Simulation summary

1. Ru₅TiZr₂B₂ in P4/mbm: DFT-r2SCAN Zr 4d orbital occupancy per atom 2.9, mean energy of the filled zirconium 4d states measured from the Fermi level -2.54 eV, Ti 3d orbital occupancy per atom 2.7, mean energy of the filled titanium 3d states measured from the Fermi level -2.03 eV, Ru 4d orbital occupancy per atom 7.3, mean energy of the filled ruthenium 4d states measured from the Fermi level -2.53 eV